Formula & Symmetry & Case & Method & Remark & Result \\
\hline
MgTiNi2Bi2 & R3m & - & DFT (r2SCAN) & - & energy of formation -0.3 eV per atom \\
ZnAs2 & P21/c & - & AMSET without the carriers' screening of phonons (r²SCAN's bands fitted to HSE06's, with spin-orbit coupling) & - & mobility of electrons at 600 K by AMSET 340 cm²/(V s); peak power factor with electrons at 600 K by AMSET 18.3 μW/(cm K²); Seebeck coefficient with 10¹⁹ electrons per cm³ at 600 K by AMSET -219 μV/K; peak figure of merit with electrons at 600 K for an assumed lattice 0.62; mobility of electrons at 600 K by AMSET along the second-best axis 249 cm²/(V s); rate at which polar phonons scatter electrons in the pure crystal at 600 K 20.4 per ps \\
AgCu$_{2}$PSe$_{4}$ & I-42m & (001) surface plane & DFT (r2SCAN) & may be polar & surface energy 0.6 J/m² \\
ZnIn4SnN6 & P21 & - & r²SCAN+rVV10 with the gap of HSE06, with independent particles & - & film's extinction coefficient k at 193 nm 1.20; film's refractive index n at 193 nm 2.18 \\
chalcopyrite ZnSiSb$_{2}$ & - & temperature: 300 & DFT (r2SCAN) & - & lattice thermal conductivity along c at 300 K by the Boltzmann equation in r2SCAN 19.80 W/(m K) \\
KNa$_{8}$V$_{3}$O$_{3}$S$_{9}$ & P2$_{1}$ & temperature: 300 & DFT (r2SCAN) & - & share of the heat-carrying phonons' scattering that is by four-phonon collisions at 300 K by the Boltzmann equation in r2SCAN 19.0 %; free path beyond which half of the heat is carried at 300 K by the Boltzmann equation in r2SCAN 12.5 nm \\
Er4Co3B16 & Pmm2 & - & DFT (r2SCAN) & 4f moments left out & largest atomic moment 0.78 μB; magnetisation 0.00 T; size of the spin polarisation at Fermi level 0.00 %; lead of parallel spins over the best other order -14 meV per magnetic atom \\
TlCu$_{3}$In$_{7}$Te$_{12}$I & R3 & - & r²SCAN+rVV10 & - & net moment 0.0 μB per atom \\
Cs$_{12}$BaSn$_{5}$I$_{12}$ & P3m1 & - & DFT (r2SCAN) & - & bulk modulus 12 GPa \\
CdGe$_{4}$Si$_{4}$S & R3m & (01-15) surface plane & DFT (r2SCAN) & may be polar & surface energy 1.2 J/m² \\
LuTaB$_{4}$ & P6/mmm & (0001) surface plane & DFT (r2SCAN) & - & surface energy 3.2 J/m² \\
TiAlGe & Cmcm & spin-orbit: if heavy & DFT (r2SCAN) & - & resistivity at 300 K of a square wire 8 nm wide in r2SCAN, with any correction for spin-orbit coupling 21.3 μΩ cm \\